Computed values

With PBEsol, we obtain for a free-standing 0.79 nm thick (0001) film of Co (P63/mmc) (4 atomic layers, with 9.6 F atoms/nm² adsorbed in an ordered layer on the top face, 300 K, current along [11-20], by projection on atomic spheres) (remark: a lower magnetic state may have been missed) a proportion of the total ballistic conductance G_bal in the fluorine adlayer of 1.3 %, a relative contribution of atomic layer 1 from the top to the ballistic conductance of 22.2 %, a relative contribution of atomic layer 2 from the top to the ballistic conductance of 25.7 %, a relative contribution of atomic layer 3 from the top to the ballistic conductance of 23.9 % and a relative contribution of atomic layer 4 from the top to the ballistic conductance of 26.9 %.